Computed values

HSE predicts that Ge2BiSbTe5 (Cm) (remark: doubtful: it includes the strain energy of another functional's geometry) has an energy of mixing from Ge2Sb2Te5 and Ge2Bi2Te5 in the Cm structure of 0.531 meV/atom.